First-principles data

MnIn₂TiO₆ [P6̄m2], uniaxial strain ∥ [112̄0]: -2%; DFT-LDA; unit-cell parameter c: 11.98 angstrom; calculated density: 6.301 g/cm3; mean nearest-neighbour distance: 1.965 angstrom; minimum distance from O to its nearest neighbors: 1.890 angstrom; longest O–neighbour distance in the first coordination sphere: 2.224 angstrom; mean lateral strain ε_lat: 0.721 %
H₄ScNF₄ [I4/mcm], at 2 GPa; HSE; theoretical min. direct gap: 8.302 eV
Sr3GeS [P3m1], on the lattice of Sr3GeSe; GGA-PBEsol; theoretical min. direct gap: 0.631 eV
copper manganese tin sulfide [Fmm2]; GGA-PBEsol; calculated density: 4.538 g/cm3; mean nearest-neighbour distance: 2.306 angstrom; a: 7.658 angstrom; unit-cell parameter b: 7.662 angstrom; unit-cell parameter c: 10.70 angstrom; mean distance between the manganese site and the 4 closest atoms: 2.355 angstrom [experiment: Cu2MnSnS4 (tetragonal, I-42m): density 4.38 g/cm³]
AgCuPdGe [F4̄3m]; GGA-PBEsol; B0: 141 GPa
CoNiSi2 [Pmn21]; GGA-PBE; electronic density of states near the Fermi level (within about 0.2 eV): 0.313 states/eV per atom
CdMnSe2 [Cm], +2.25% uniaxial strain along [001], other dimensions held; DFT-LDA; maximum local spin moment: 4.004 Bohr magnetons
Ba2MnNiO6 [P4/mmm]; GGA-PBE; E_form: -1.77 eV/atom
HfZr₂N₃ [P6̄m2]; r²SCAN; theoretical E_gap: 0.00 eV
Zn₂SnGeO₆ [R3]; PBEsol+D3(BJ); electron effective mass m*: 0.20 mₑ
SiGe₇ [P4̄3m], under biaxial strain of +1% in the (110) plane; Tersoff (force field); softest optical mode frequency at q = 0 (negative if unstable): 155.5 1/cm
rock-salt tantalum(IV) carbide; PET-OMat-S (machine-learned potential); Hill shear modulus: 178.6 GPa; Young's modulus (Voigt–Reuss–Hill average): 452.4 GPa; elastic stiffness coefficient c11: 666.8 GPa; elastic stiffness coefficient c12: 151.2 GPa; elastic stiffness coefficient c44: 139.1 GPa [experiment: shear modulus 220 GPa (B1, 300 K), Young's modulus 560 GPa, C11 595 GPa (B1, single crystal, ultrasonics), C12 150 GPa (B1, single crystal, neutron data), C44 190 GPa (B1, single crystal, neutron data)]